Simulation summary

Compound, Space group, Functional, Highest zone-centre mode frequency (LO/TO splitting included) [cm⁻¹]
WOCl4, I4, HSE06, 966